Calculated properties

Formula & Case & Theory & Remark & Energy of the hydroxyl pair with respect to the undissociated molecule [eV] \\
\hline
absorbed moisture (a single H2O, molecular or as two -OH groups) in low-density amorphous InGaZnO$_{4}$ at 5.53 g/cc & at a site beside a void where it rests at charge 0 as two hydroxyls, with O bonded to Ga at 1.87 Å, Zn at 1.94 Å, and O bonded to Zn at 2.02 Å, Zn at 2.02 Å, In at 2.42 Å & HISS & a learned potential made the glass; not checked against measurements, and a related check on crystals missed; one site in one model & 0.01 \\